Calculated properties

formula & symmetry & case & method & remark & isotropic component of the aluminum-27 hyperfine interaction [MHz] & ²⁷Al anisotropic hyperfine constant b (A∥ = a + 2b) [MHz] \\
\hline
wurtzite aluminium nitride & P6$_3$mc & $\mathrm{B_{Al}}$-$\mathrm{Hf_{Al}}$ associate, charge 0, spin 1/2, about C1 symmetry, nucleus: Al with 4 N at 1.89 to 1.90 Å, 5.33 Å from the atom with the most spin & PBEsol on HSE06 geometries & the isotropic part lacks core polarization & 48.9 & 1.59 \\